GaN, slab model of the (110) surface, approximately 11 Å thick, with In on the outermost Ga sites by PBE0@PBE -> ionization potential 5.84 eV
In3P2As in #156, (11-20)-oriented surface, film thickness 8.4 Å by GGA-PBE -> ionization potential 5.16 eV
3C-SiC in F-43m, (110) surface, 12.3 Å film, hydrogen-capped by HSE06@PBE -> ionization potential 5.65 eV
Cs3HBr2 in #187, (11-20)-oriented surface, film thickness 9.8 Å by GGA-PBE -> ionization potential 3.81 eV